Computed values

We ran GGA-PBEsol on Ga<sub>6</sub>NSb<sub>2</sub>PAs<sub>2</sub> (space group Pm) (remark: doubtful: the cell and its end members may not have kept one structure) and found that its energy of mixing from Ga6NP3As2 and Ga6NSb3As2 in the Pm structure is 31.02 meV/atom.